binary-encounter-Bethe (BEB) theory on Hartree-Fock orbitals with an ωB97M-V threshold predicts that gaseous FeH (name: iron monohydride) (remark: not checked against measurements; Hartree-Fock's electronic state may differ from DFT's) has a peak total electron-impact ionization cross section of 4.33 Å² and an electron energy at the peak of the ionization cross section of 56 eV.
binary-encounter-Bethe (BEB) theory on Hartree-Fock orbitals with an ωB97M-V threshold gives gaseous Ta(OMe)5 (name: pentamethoxotantalum) (remark: not checked against measurements; Hartree-Fock's electronic state may differ from DFT's) a peak total electron-impact ionization cross section of 25.3 Å² and an electron energy at the peak of the ionization cross section of 86 eV.
binary-encounter-Bethe (BEB) theory on Hartree-Fock orbitals with an ωB97M-V threshold gives gaseous PdCp(OH) (name: (cyclopentadienyl)(hydroxo)palladium) (remark: not checked against measurements; Hartree-Fock's electronic state may differ from DFT's; a ground state's spin is unsure) a peak total electron-impact ionization cross section of 17.0 Å² and an electron energy at the peak of the ionization cross section of 82 eV.
binary-encounter-Bethe (BEB) theory on Hartree-Fock orbitals with an ωB97M-V threshold predicts that gaseous ZrCp(NH2) (name: amido(cyclopentadienyl)zirconium) (remark: not checked against measurements; Hartree-Fock's electronic state may differ from DFT's) has a peak total electron-impact ionization cross section of 19.1 Å² and an electron energy at the peak of the ionization cross section of 68 eV.
binary-encounter-Bethe (BEB) theory on Hartree-Fock orbitals with an ωB97M-V threshold gives gaseous SbHBr2 (name: dibromohydridoantimony) (remark: not checked against measurements) a peak total electron-impact ionization cross section of 12.7 Å² and an electron energy at the peak of the ionization cross section of 59 eV.
binary-encounter-Bethe (BEB) theory on Hartree-Fock orbitals with an ωB97M-V threshold gives gaseous WF5(SMe) (name: pentafluoro(methanethiolato)tungsten) (remark: not checked against measurements; Hartree-Fock's electronic state may differ from DFT's) a peak total electron-impact ionization cross section of 13.2 Å² and an electron energy at the peak of the ionization cross section of 102 eV.
binary-encounter-Bethe (BEB) theory on Hartree-Fock orbitals with an ωB97M-V threshold gives gaseous Hf(EtCp)(NMe2)2 (name: bis(dimethylamido)(ethylcyclopentadienyl)hafnium) (remark: not checked against measurements; Hartree-Fock's electronic state may differ from DFT's) a peak total electron-impact ionization cross section of 36.4 Å² and an electron energy at the peak of the ionization cross section of 73 eV.
binary-encounter-Bethe (BEB) theory on Hartree-Fock orbitals with an ωB97M-V threshold predicts that gaseous CrOCl (name: chlorooxochromium) (remark: not checked against measurements; its ionization threshold is unsure; Hartree-Fock's electronic state may differ from DFT's) has a peak total electron-impact ionization cross section of 7.41 Å² and an electron energy at the peak of the ionization cross section of 84 eV.
binary-encounter-Bethe (BEB) theory on Hartree-Fock orbitals with an ωB97M-V threshold predicts that gaseous HOF (name: hypofluorous acid) has a peak total electron-impact ionization cross section of 2.99 Å².
binary-encounter-Bethe (BEB) theory on Hartree-Fock orbitals with an ωB97M-V threshold predicts that gaseous W(CO)(N2) (name: carbonyl(dinitrogen)tungsten) (remark: not checked against measurements; Hartree-Fock's electronic state may differ from DFT's; a ground state's spin is unsure) has a peak total electron-impact ionization cross section of 11.4 Å² and an electron energy at the peak of the ionization cross section of 76 eV.
binary-encounter-Bethe (BEB) theory on Hartree-Fock orbitals with an ωB97M-V threshold predicts that gaseous GaMe2(tBu) (name: (tert-butyl)dimethylgallium) (remark: not checked against measurements) has a peak total electron-impact ionization cross section of 19.9 Å² and an electron energy at the peak of the ionization cross section of 74 eV.
binary-encounter-Bethe (BEB) theory on Hartree-Fock orbitals with an ωB97M-V threshold predicts that gaseous AsH(vinyl) (name: hydrido(vinyl)arsenic) (remark: not checked against measurements) has a peak total electron-impact ionization cross section of 9.21 Å² and an electron energy at the peak of the ionization cross section of 64 eV.
binary-encounter-Bethe (BEB) theory on Hartree-Fock orbitals with an ωB97M-V threshold gives gaseous CoCl2(SMe2) (name: dichloro(dimethyl sulfide)cobalt) (remark: not checked against measurements; Hartree-Fock's electronic state may differ from DFT's) a peak total electron-impact ionization cross section of 17.7 Å² and an electron energy at the peak of the ionization cross section of 74 eV.
binary-encounter-Bethe (BEB) theory on Hartree-Fock orbitals with an ωB97M-V threshold gives gaseous RhCp(CO)(py) (name: carbonyl(cyclopentadienyl)(pyridine)rhodium) (remark: not checked against measurements; Hartree-Fock's electronic state may differ from DFT's) a peak total electron-impact ionization cross section of 31.4 Å² and an electron energy at the peak of the ionization cross section of 78 eV.
binary-encounter-Bethe (BEB) theory on Hartree-Fock orbitals with an ωB97M-V threshold gives gaseous SnH3I (name: trihydridoiodotin) (remark: not checked against measurements) a peak total electron-impact ionization cross section of 10.9 Å² and an electron energy at the peak of the ionization cross section of 53 eV.
binary-encounter-Bethe (BEB) theory on Hartree-Fock orbitals with an ωB97M-V threshold predicts that gaseous Fe(CO)3(OH2) (name: aquatricarbonyliron) (remark: not checked against measurements; Hartree-Fock's electronic state may differ from DFT's) has a peak total electron-impact ionization cross section of 13.1 Å² and an electron energy at the peak of the ionization cross section of 99 eV.
binary-encounter-Bethe (BEB) theory on Hartree-Fock orbitals with an ωB97M-V threshold gives gaseous TeF4 (name: tellurium tetrafluoride) (remark: not checked against measurements) a peak total electron-impact ionization cross section of 6.96 Å² and an electron energy at the peak of the ionization cross section of 115 eV.
binary-encounter-Bethe (BEB) theory on Hartree-Fock orbitals with an ωB97M-V threshold predicts that gaseous Ir(C2H4) (name: (ethylene)iridium) (remark: not checked against measurements; Hartree-Fock's electronic state may differ from DFT's) has a peak total electron-impact ionization cross section of 12.0 Å² and an electron energy at the peak of the ionization cross section of 70 eV.
binary-encounter-Bethe (BEB) theory on Hartree-Fock orbitals with an ωB97M-V threshold predicts that gaseous acnac (name: the neutral radical of the 4-methylamino-3-penten-2-onato ligand) has a peak total electron-impact ionization cross section of 16.5 Å².
binary-encounter-Bethe (BEB) theory on Hartree-Fock orbitals with an ωB97M-V threshold gives gaseous In(CH2SiMe3)Cl2 (name: dichloro(trimethylsilylmethyl)indium) (remark: not checked against measurements) a peak total electron-impact ionization cross section of 23.5 Å² and an electron energy at the peak of the ionization cross section of 73 eV.
binary-encounter-Bethe (BEB) theory on Hartree-Fock orbitals with an ωB97M-V threshold predicts that gaseous RuH2(CO) (name: carbonyldihydridoruthenium) (remark: not checked against measurements; Hartree-Fock's electronic state may differ from DFT's) has a peak total electron-impact ionization cross section of 9.58 Å² and an electron energy at the peak of the ionization cross section of 78 eV.
binary-encounter-Bethe (BEB) theory on Hartree-Fock orbitals with an ωB97M-V threshold predicts that gaseous SiH2Ph (name: dihydrido(phenyl)silicon) (remark: not checked against measurements) has a peak total electron-impact ionization cross section of 16.4 Å² and an electron energy at the peak of the ionization cross section of 70 eV.
binary-encounter-Bethe (BEB) theory on Hartree-Fock orbitals with an ωB97M-V threshold predicts that gaseous YCl3(AsH3) (name: (arsine)trichloroyttrium) (remark: not checked against measurements; its ionization threshold is unsure; Hartree-Fock's electronic state may differ from DFT's) has a peak total electron-impact ionization cross section of 18.0 Å² and an electron energy at the peak of the ionization cross section of 68 eV.
binary-encounter-Bethe (BEB) theory on Hartree-Fock orbitals with an ωB97M-V threshold gives gaseous Mn(CO) (name: carbonylmanganese) (remark: not checked against measurements; Hartree-Fock's electronic state may differ from DFT's) a peak total electron-impact ionization cross section of 6.83 Å² and an electron energy at the peak of the ionization cross section of 64 eV.
binary-encounter-Bethe (BEB) theory on Hartree-Fock orbitals with an ωB97M-V threshold predicts that gaseous CF3SO3H (name: trifluoromethanesulfonic acid) has a peak total electron-impact ionization cross section of 9.95 Å².
binary-encounter-Bethe (BEB) theory on Hartree-Fock orbitals with an ωB97M-V threshold gives gaseous SiCl2(OSiMe3) (name: dichloro(trimethylsiloxo)silicon) (remark: not checked against measurements) a peak total electron-impact ionization cross section of 21.1 Å² and an electron energy at the peak of the ionization cross section of 74 eV.
binary-encounter-Bethe (BEB) theory on Hartree-Fock orbitals with an ωB97M-V threshold gives gaseous Sc(MeCp) (name: (methylcyclopentadienyl)scandium) (remark: not checked against measurements; Hartree-Fock's electronic state may differ from DFT's) a peak total electron-impact ionization cross section of 18.2 Å² and an electron energy at the peak of the ionization cross section of 66 eV.
binary-encounter-Bethe (BEB) theory on Hartree-Fock orbitals with an ωB97M-V threshold gives gaseous AuCl3 (name: gold trichloride) (remark: not checked against measurements; Hartree-Fock's electronic state may differ from DFT's) a peak total electron-impact ionization cross section of 13.7 Å² and an electron energy at the peak of the ionization cross section of 75 eV.
binary-encounter-Bethe (BEB) theory on Hartree-Fock orbitals with an ωB97M-V threshold gives gaseous CF3 (name: trifluoromethyl radical) a peak total electron-impact ionization cross section of 4.34 Å².
binary-encounter-Bethe (BEB) theory on Hartree-Fock orbitals with an ωB97M-V threshold predicts that gaseous Rh(NMe2)3 (name: tris(dimethylamido)rhodium) (remark: not checked against measurements; Hartree-Fock's electronic state may differ from DFT's) has a peak total electron-impact ionization cross section of 29.0 Å² and an electron energy at the peak of the ionization cross section of 77 eV.
binary-encounter-Bethe (BEB) theory on Hartree-Fock orbitals with an ωB97M-V threshold gives gaseous Ga(SH) (name: (sulfanyl)gallium) (remark: not checked against measurements) a peak total electron-impact ionization cross section of 7.69 Å² and an electron energy at the peak of the ionization cross section of 59 eV.
binary-encounter-Bethe (BEB) theory on Hartree-Fock orbitals with an ωB97M-V threshold predicts that gaseous SiI(OMe)2 (name: iododimethoxosilicon) (remark: not checked against measurements) has a peak total electron-impact ionization cross section of 16.0 Å² and an electron energy at the peak of the ionization cross section of 72 eV.